First-principles data

* Y2TiOs3Al8 [Cmcm, orthorhombic]: a learned potential, quasi-harmonic to first order, on a structure that the potential relaxed and DFT didn't orientationally averaged coefficient of linear thermal expansion α at 300 K from a machine-learned interatomic potential 7.7 ×10⁻⁶ K⁻¹, average linear CTE (300–1000 K, MLIP) 8.4 ×10⁻⁶ K⁻¹, Grüneisen γ (300 K, ML potential) 1.35, thermal pressure coefficient at 300 K from a machine-learning potential 2.96 MPa/K, axial thermal expansivity along a at T = 300 K using a machine-learned force field 8.6 ×10⁻⁶ K⁻¹, αb (300 K, MLIP) 11.1 ×10⁻⁶ K⁻¹